DFT results

HSE predicts that YTeF (space group R-3m) has a calculated E_g of 1.11 eV.
PET-OMat-S (machine-learned potential) predicts that LiAg (space group R-3m) has a formation energy from the elements of -0.16 eV per atom.
r²SCAN predicts that Li₄ZnAs₂ (space group R3̄m, no. 166) has a mass density of 2.922 g/cm3, an average nearest-neighbor distance of 2.483 Å, a cell parameter a of 4.483 Å, a c lattice constant of 23.80 Å and a Li-site bond distance averaged over the first neighbor shell of 2.882 Å.
r²SCAN gives CsLi₂BiBr₆ (space group R3̄, no. 148) (ε_biax = +1% in the (101̄0) plane, all other strains zero) an average nearest-neighbor distance of 2.859 Å, a minimum first-shell distance around Br of 2.749 Å and a distance from Br to its farthest first-shell neighbor of 2.877 Å.